DFT results

Compound & Symmetry & Theory & Remark & Highest Γ-point phonon frequency [1/cm] \\
\hline
InGa$_2$BP$_4$ & No. 6 & r²SCAN & without LO-TO splitting & 625 \\
Cs$_3$TaS$_2$Se$_2$ & No. 42 & GGA-PBEsol & without LO-TO splitting & 428 \\